Calculated properties

HSE06 at r2SCAN's lattice gives a defect pair of C substituting for O and the Ga self-interstitial (C_{O}–Ga_{i}) in monoclinic gallium oxide (charge +3, at a 3-fold site of O, C1 symmetry, local vibrational mode: the only one found about its light atoms) (remark: its lab check passed, but had no case like this) a harmonic wavenumber of 897 cm^-1.

HSE06 at r2SCAN's lattice predicts that a defect pair of C substituting for O and Ga substituting for Zr (CO–GaZr) in monoclinic zirconia (P21/c) (charge +2, at a 3-fold site of O, C1 symmetry, local vibrational mode: the highest of 2) (remark: its lab check passed, but had no case like this) has a harmonic wavenumber of 1238 cm^-1.

rev-vdW-DF2 predicts that the band of the O-H stretch of hydrogen-bonded OH bonded to Si (the lower in wavenumber of 2 such; one mode per cell) at the reacting site before the step O-H* + SiMe3(OEt) → O-SiMe2(OEt)* + CH4 on amorphous SiO2 surface carrying 4.1 × 10¹⁴ OH/cm² (A_cell = 1.5 nm²) (remark: such values missed their lab check in r2SCAN+rVV10; one small patch, and a learned potential made the glass) has a harmonic wavenumber of 3288 cm^-1.

PBEsol at r2SCAN's lattice predicts that a defect pair of O substituting for As and Si substituting for As (OAs–SiAs) in zinc blende gallium arsenide (F-43m) (charge 0, Cs symmetry, local vibrational mode: the 3rd highest of 6) has an ω_harm (64-site cell, 1 k-point) of 386 cm^-1.

rev-vdW-DF2 predicts that the band of the O-H stretch of hydrogen-bonded OH bonded to two Hf (the higher in wavenumber of 2 such; one mode per cell) at the reacting site before the step O-H* + O-HfCl3* → (O)2HfCl2* + HCl (earlier: HfCl4 binds at O-H and loses Cl as HCl; one surface proton had also moved) on OH-terminated monoclinic HfO2(001) (7.6 bridging OH nm⁻²) (A_cell = 1.1 nm²) (remark: such values missed their lab check in r2SCAN+rVV10) has a harmonic wavenumber of 3405 cm^-1.

HSE06 at r2SCAN's lattice gives a defect pair of N substituting for P and O substituting for P (NP–OP) in ZB indium phosphide (charge -1, C1 but nearly Cs symmetry, local vibrational mode: the highest of 5, mainly a stretch of In-N) an ω_harm (64-site cell, 1 k-point) of 496 cm^-1.

r2SCAN gives a defect pair of B substituting for Ga and Fe substituting for Ga (BGa–FeGa) in wurtzite gallium nitride (P63mc) (charge 0, C1 symmetry, local vibrational mode: the 6th highest of 7, in a phonon gap) (remark: its lab check passed, but had no case like this) a harmonic wavenumber of 454 cm^-1 and an ω_harm (defect B: ¹¹B → ¹⁰B) of 458 cm^-1.

rev-vdW-DF2 gives the band of the wag of NH2 bonded to Ru and Si (mixed with the twist of NH2 bonded to Ru and Si; one mode per cell) at the reacting site after the step Ru(chd)(CO)3 → Ru(chd)(CO)2* + CO (chd = 1,3-cyclohexadiene) on β-Si3N4(0001) with surface densities of 6.0 nm⁻² for NH2 and 6.0 nm⁻² for NH (A_cell = 1.5 nm²) (remark: such values missed their lab check in r2SCAN+rVV10; the product may have lower forms) a harmonic wavenumber of 947 cm^-1.